With RPBE, we obtain for L12 Fe3Pt [Pm-3m] a local spin moment on Fe of 2.84 μ_B and a local spin moment on Pt of 0.39 μ_B. In experiments on Fe3Pt (Pm-3m), the ordered moment is 2.7 μB (ordered fcc, for Fe) and the ordered moment is 0.5 μB (ordered fcc, for Pt).